- Mg3Pd2AuGa3 in P-62m: DFT-HSE06 (remark: doubtful) density of states within about 0.4 eV of the Fermi level 0.250 states/eV per atom